Simulation summary

Crystal & Symmetry & Case & Method & Remark & Formation energy [eV] \\
\hline
orthorhombic Sn₅Si₇ & Pmm2 & neutral Si vacancy defect (site 4 of 7), 24-atom simulation cell, Sn-rich chemical potentials & LDA & - & 2.5 \\
Y3Sc4InN8 & Cm & neutral Sc-on-Y antisite (site 1 of 3), 32-atom cell, from the pure elements & PET-OMat-S (machine-learned potential) & - & -0.4 \\
monoclinic Ag₅SnSe₆ & C2/m & neutral Ag vacancy defect (site 1 of 3), relative to the pure elements, supercell of 36 atoms & HSE06 & doubtful: it includes the strain energy of another functional's geometry & 0.6 \\
hexagonal HfAuAl & P6̄m2 & neutral Au vacancy defect, relative to the pure elements, supercell of 36 atoms & WC & doubtful: it includes the strain energy of another functional's geometry & 2.7 \\
Th3P4-type Zr₃N₄ & - & neutral N vacancy defect, 28-atom simulation cell, Zr-rich chemical potentials & GGA-PBEsol & - & -0.2 \\
orthorhombic In₃Ga₅P₂Sb₆ & Pmm2 & neutral P vacancy defect (next to 4 Ga), relative to the pure elements, supercell of 32 atoms & r2SCAN+rVV10 & doubtful: it includes the strain energy of another functional's geometry & 2.4 \\
trigonal Ta₃Mo₃Al₂C₄ & P3̄m1 & neutral Mo vacancy defect (3-fold site), relative to the pure elements, supercell of 48 atoms & PET-MAD-S 1.6 (machine-learned potential) & - & 1.5 \\
tetragonal ordered LaGa₀.₈Al₀.₂ & P4/mmm & neutral Ga vacancy defect (site 1 of 2), relative to the pure elements, supercell of 40 atoms & GGA-PBEsol & - & 1.4 \\
tetragonal LaIrPdGa₂ & P4/nmm & neutral Pd vacancy defect, relative to the pure elements, supercell of 30 atoms & optB88-vdW & doubtful: it includes the strain energy of another functional's geometry & 1.0 \\
Mg2SeTe & R3m & neutral Se interstitial, 52-atom cell, from the pure elements & WC & doubtful: it includes the strain energy of another functional's geometry & 0.9 \\
KNa2Au3P2 & R-3m & neutral K-on-Au antisite, 32-atom cell, from the pure elements & rev-vdW-DF2 & doubtful: it includes the strain energy of another functional's geometry & 1.3 \\
Sb3AsS6 & - & neutral S vacancy (site 5 of 6) in a sheet, 40-atom cell, from the pure elements & GGA-PBEsol & - & 1.3 \\
monoclinic TiSn₂PtS₈ & P2/m & neutral interstitial H, relative to the pure elements, supercell of 24 atoms & HSE06+D3(BJ) & doubtful: it includes the strain energy of another functional's geometry & 0.2 \\
triclinic Sb₆SSe₃Te₅ & P1 & neutral Te interstitial, relative to the pure elements, supercell of 30 atoms & r2SCAN+rVV10 & doubtful: it includes the strain energy of another functional's geometry & 1.6 \\
trigonal In₂Al₆P₅As₃ & P3m1 & neutral P vacancy defect (site 3 of 5), relative to the pure elements, supercell of 48 atoms & GGA-PBEsol & doubtful & 2.4 \\
tetragonal ScNbPd₆ & P4/mmm & neutral Nb vacancy defect, relative to the pure elements, supercell of 32 atoms & rMS-RPBEl & doubtful: it includes the strain energy of another functional's geometry & 2.4 \\
monoclinic Y₆TaNbO₁₄ & C2/m & neutral O vacancy defect (site 1 of 5), relative to the pure elements, supercell of 44 atoms & HSE06 & - & 5.9 \\
trigonal CdHg₅Te₆ & P3m1 & neutral Te vacancy defect (site 4 of 6), relative to the pure elements, supercell of 36 atoms & HSE06 & doubtful: it includes the strain energy of another functional's geometry & 1.6 \\
monoclinic Lu₂Ti₂O₇ & C2/m & neutral O vacancy defect (3-fold site), relative to the pure elements, supercell of 33 atoms & GGA-PBEsol & - & 6.3 \\
rhombohedral GaAl₃As₂Sb₂ & R3m & neutral antisite Sb on the As sublattice (next to 4 Al), relative to the pure elements, supercell of 32 atoms & SG4 & - & 0.6 \\
hexagonal BaSrPt₈B₂ & P6/mmm & neutral Ba interstitial, relative to the pure elements, supercell of 36 atoms & r2SCAN+D3(BJ) & doubtful: it includes the strain energy of another functional's geometry & 3.6 \\
trigonal Ba₃Ti₂PbO₉ & P3̄m1 & neutral O vacancy defect (next to 2 Ti), relative to the pure elements, supercell of 30 atoms & SevenNet-0 (machine-learned potential) & - & 1.3 \\
tetragonal TaVRh₆ & P4/mmm & neutral antisite vanadium on the Ta sublattice, relative to the pure elements, supercell of 32 atoms & HSE06 & doubtful: it includes the strain energy of another functional's geometry & 1.3 \\
rhombohedral CoPtNiSi₃ & R3m & neutral Si vacancy defect (next to 1 Co, 3 Ni, 3 Pt and 3 Si), relative to the pure elements, supercell of 24 atoms & GGA-PBEsol & - & 2.4 \\
orthorhombic MgB₂C₂ & Pnnm & neutral B vacancy defect, relative to the pure elements, supercell of 60 atoms & r²SCAN & - & 4.8 \\
tetragonal Ta₄NiAl & P4/mcc & neutral interstitial He, relative to the pure elements, supercell of 24 atoms & OFR2 & doubtful: it includes the strain energy of another functional's geometry & 3.5 \\
tetragonal Ba₄Sr₅Ir & I4/mmm & neutral Sr vacancy defect (14-fold site), relative to the pure elements, supercell of 30 atoms & GGA-PBEsol & - & 1.1 \\
trigonal PdAu₃Ag₅Sn₃ & P3m1 & neutral Ag vacancy defect (site 3 of 5), relative to the pure elements, supercell of 48 atoms & WC & doubtful: it includes the strain energy of another functional's geometry & 1.4 \\
La2Au4GaSi3 & P-4m2 & neutral La vacancy, 30-atom cell, from the pure elements & optB86b-vdW & doubtful: it includes the strain energy of another functional's geometry & 4.6 \\
MgCdZnO3 & P63mc & neutral Zn vacancy, 48-atom cell, from the pure elements & SCAN+rVV10 & doubtful: it includes the strain energy of another functional's geometry & 6.3 \\
MgTl2SnTe4 & I-42m & neutral Sn vacancy, 32-atom cell, from the pure elements & MS-B86bl & doubtful: it includes the strain energy of another functional's geometry & 2.0 \\
cubic ZrIr₂Zn & Fm3̄m & neutral Ir vacancy defect, relative to the pure elements, supercell of 32 atoms & r²SCAN & - & 1.4 \\